Formula & Space group & Case & Theory & Remark & Calculated maximum bandgap in the neighbourhood of the Fermi energy [eV] \\
\hline
P2S7 & P-1 & neutral P vacancy (site 1 of 2), 36-atom cell & TM & doubtful & 0.922 \\